Simulation summary

ωB97M-V/SMD//B3LYP-D4 with 12 explicit outer waters gives F⁻ coordination to aqueous [HfF2(H2O)6]²⁺ forming [HfF3(H2O)5]⁺ and releasing H2O (remark: this method missed its lab check; the method's mean absolute error on like measurements is 1.8 log units) a log K for binding at 25 °C of 7.8 and a standard-state reaction Gibbs free energy (25 °C) of -44.7 kJ mol⁻¹.

ωB97M-V//ωB97X-D3(BJ) gives the process e⁻ + Al(NH2) → Al⁻ + NH2 (DEA, gas phase) (remark: not checked against measurements) a 0 K thermochemical limit for the reaction of 4.12 eV.

HSE06 on r2SCAN geometries predicts that an O atom (bonded to 2 Ga and 1 Zn; 4.00 Å from the defect) at an O vacancy (charge 0; the missing O was bonded to 3 Ga; nearest metals Ga at 1.6 Å, Ga at 1.8 Å, Ga at 2.4 Å, Zn at 2.7 Å and Ga at 3.5 Å) in a-InGaZnO (In:Ga:Zn = 1:2:1) (remark: such values missed their lab check; a learned potential made the glass) has a ¹⁷O quadrupole coupling C_Q (eQV_zz/h) of 4.89 MHz.

LAK + Boltzmann transport predicts that Pnma Rh2Si(010) with one adsorbed F atom per cell (80 Å² surface cell) (remark: the same calculation in r2SCAN missed its lab check on pure metals; a wider cell would probably scatter more) has a 1 - p (0 for a specular surface) of 0.655, a direction-averaged (ρ − ρ_bulk)·d per surface of a thick film of 15.69 μΩ cm nm, an excess resistivity × film thickness per surface, thick-film limit, for current flow along [100] of 21.02 μΩ cm nm, an excess resistivity × film thickness per surface, thick-film limit, for current flow along [001] of 10.35 μΩ cm nm, an effective diffuse-scattering area per defect of 15.7 Å² and an excess ρ·t over the clean surface for a normalized defect density of 1 nm⁻² of 3.76 μΩ cm nm.

optB88-vdW//rev-vdW-DF2 gives the formation of ScI2* and CH3C(CH2)CH3* from Sc(CH3C(CH2)CH3)I2* on Al3Sc(111) terminated by both Al and Sc atoms (remark: the same calculation in rev-vdW-DF2 missed its lab check) an intrinsic activation energy of the surface step, from the adsorbed reactant of 0.76 eV.

hybrid DFT (HSE06) predicts that free-standing single layer of GaSe with one Ga atom missing (remark: not checked against measurements) has an E_f(q = 0), referenced to bulk Ga of 3.14 eV, an E^f(q = 0) at the Ga-rich limit of 3.14 eV and an E^f(q = 0) at the Se-rich limit of 1.73 eV.

HSEsol gives a nearest-neighbor H_{i}–B_{Si} pair in sinoite (disilicon dinitride oxide) (most stable geometry for each charge state) (remark: not checked against measurements) a relaxation volume of the defect with charge +1, electron chemical potential at the VBM of -12.8 Å³ and a charge-state +1 relaxation volume, Fermi level pinned to the conduction band edge of -3.4 Å³.

DFT (r2SCAN) predicts that t-ZrO2:Ga (P42/nmc) with 12.5% Ga on the cation sublattice and 3.12% charge-compensating V_O on the O sublattice (epitaxially strained to the (001) plane of the polar phase at 0% biaxial strain, in its own lowest-energy orientation, single Zr28Ga4O62 SQS) (remark: the same calculation in r2SCAN+rVV10 missed its lab check; the tetragonal cell is distorted, and is tetragonal only on average) has an average clamped static dielectric constant of 30.5, a static ε^S33 in the film frame, with the fourfold axis in the film plane of 35.5, a lowest principal static κ at fixed strain of 21.8, an intermediate principal clamped static permittivity ε^S of 32.9 and a maximum principal value of the clamped static dielectric tensor (constant strain) of 36.7.

DFT (LDA) predicts that monoclinic (P21/c) ZrO2 with Ti on 9.38% of the cation sites (stress-free, one quasi-random Zr29Ti3O64 cell) (remark: not checked against measurements) has a shortest axis of the pseudocubic unit cell of 5.055 Å, a pseudocubic lattice parameter bpc, with apc ≤ bpc ≤ cpc of 5.152 Å and a largest of the three pseudocubic cell lengths of 5.223 Å.

DFT (LDA) gives ZrO2 (polar orthorhombic, No. 29) doped with Ca and Nb on 3.12% and 6.25% of the cation sites respectively (σ = 0, single SQS configuration, Zr29Nb2CaO64) (remark: not checked against measurements) a unit-cell edge length a of 5.212 Å, a unit-cell edge b of 5.011 Å and a lattice parameter c of 5.030 Å.

r2SCAN+rVV10 predicts that Gd(Hf) substitutional point defect at the 180° domain wall with (100) wall plane in FE orthorhombic Pca2_1 Hf0.5Zr0.5O2 (with the tetragonal pattern reversed and the polar layers in register, cations ordered in planes that alternate along c, charge -1, defect at (0, 0, 0) of the non-polar parent's cell, one defect per 51 Å² of wall) (remark: not checked against measurements; uncorrected for its images' field, which can attract the wall) has an E_bind (defect–wall, positive when attractive) of 0.181 eV and an absolute energy difference between the two domains of 0.003 eV.

transition-state theory on optB88-vdW//r2SCAN+rVV10 gives the reaction Ru(tmm)(CO)3 → C7H5O3Ru* + H* (by C-H scission; Ru(tmm)(CO)3 = tricarbonyl(trimethylenemethane)ruthenium) at a full inhibitor layer of aniline (bound by aniline → C6H6N* + ½ H2; 2.0 per nm²), less one molecule per cell, on clean Co(0001) (1.47 nm² slab cell, gas phase at 10 Pa) (remark: not checked against measurements; from a constrained structure, not a true saddle; other bonds change too; the inhibitors move aside, over an unknown barrier; the top may be a constrained point on the way into the layer; with estimated vibrations) a log10 of the site-normalized net reaction rate in s⁻¹ at 150 °C, with competing channels neglected of -2.5, a log10 of the site-normalized net reaction rate in s⁻¹ at 250 °C, with competing channels neglected of -2.3 and a log10 of the site-normalized net reaction rate in s⁻¹ at 350 °C, with competing channels neglected of -2.2.

transition-state theory on optB88-vdW//r2SCAN+rVV10 predicts that the reaction MoCl5 → MoCl4* + Cl* at a full inhibitor layer of methanesulfonic acid (bound by MeSO3H + OH* → CH3SO3* + H2O; 3.6 per nm²) on OH-terminated amorphous Al2O3 (7.2 OH nm⁻²) (1.11 nm² slab cell, gas phase at 10 Pa) (remark: not checked against measurements; a surface atom is drawn up, over an unknown barrier; one patch of a glass that a learned potential made; the product can fall back, so it assumes a further step that takes 1 s; the slab has a lower form; with estimated vibrations) has a log10 of the site-normalized net reaction rate in s⁻¹ at 250 °C, with competing channels neglected of -17.7, a log10 of the site-normalized net reaction rate in s⁻¹ at 400 °C, with competing channels neglected of -14.4 and a log10 of the site-normalized net reaction rate in s⁻¹ at 550 °C, with competing channels neglected of -13.8.

rev-vdW-DF2 predicts that Ti(NH)F4(ads) on TiN(100) with N/Ti termination has a sum of net atomic Bader charges over the adsorbate of -1.43 e, an adsorption-induced work function change at a coverage of one adsorbate per 1.07 nm² of 1.48 eV and an upper end of the adsorbate's harmonic vibrational spectrum of 3420 cm⁻¹.

harmonic transition-state theory on optB88-vdW//rev-vdW-DF2 gives *CH3CH2CH2CH2 → *CH3CH2CH2CH + *H on Al3Ti(110) (Al-terminated) (remark: the same calculation in rev-vdW-DF2 missed its lab check on barriers) a base-10 logarithm of the forward reaction rate constant in s⁻¹ at 200 °C of 2.1, a base-10 logarithm of the forward reaction rate constant in s⁻¹ at 300 °C of 4.0, a base-10 logarithm of the forward reaction rate constant in s⁻¹ at 400 °C of 5.3 and a log10 of the backward rate constant in site⁻¹ s⁻¹ at 300 °C and unit coverages of 5.6.

LC-ωPBE-D3(BJ)/SMD//B3LYP-D4 gives the aqueous cleavage of the Si-N bond of Si(NHSiH3)(OH)2-NHSiH3 (a cluster model of silicon nitride) by HF with H3O⁺ (3 further explicit waters, etchant at 1 mol/L, its parts already together, associative path) (remark: this method missed its lab check) a Gibbs energy change ΔG for forming the prereaction complex from the separated reactants at 25 °C of 4.7 kJ mol⁻¹, a Gibbs free energy of the first transition state (Si-F bond formation) relative to the separated reactants at 25 °C of 32.0 kJ mol⁻¹, a ΔG for forming the first intermediate, an adduct, from the separate reactants at 25 °C of -17.9 kJ mol⁻¹, a Gibbs energy ΔG of transition state 2 (transfer of hydrogen) relative to the infinitely separated reactants at 25 °C of -1.7 kJ mol⁻¹, a Gibbs energy ΔG of the 2nd intermediate (addition complex) relative to the infinitely separated reactants at 25 °C of -42.6 kJ mol⁻¹ and a G_rel of the product complex (25 °C, reference: infinitely separated reactants) of -60.4 kJ mol⁻¹.